Computed values

Formula & Case & Method & Remark & Result \\
\hline
α-cristobalite SiO2(101) surface with 4.9 single silanol groups per nm² & band of the torsion of OH bonded to Si (one mode per cell) at the reacting site before the step O-HfCl3* + N2H4 → O-HfCl2(NHNH2)* + HCl (earlier: HfCl4 binds at O-H and loses Cl as HCl), supercell cross-section 1.6 nm² & GGA-PBEsol & such values missed their lab check in r2SCAN+rVV10 & harmonic normal-mode frequency 529 cm⁻¹ \\
(2×1) reconstruction of clean Si(001) & band of the scissor of BH2 bonded to Ge (one mode per cell) at the reacting site after the step BH3(g) → BH2* + H* (at neighbouring atoms of two dimers in one row (bare Si and bare Ge)), supercell cross-section 2.4 nm² & r2SCAN+rVV10 & the product may have lower forms & harmonic normal-mode frequency 1112 cm⁻¹; ν̃_harm with H replaced by ²H 846 cm⁻¹ \\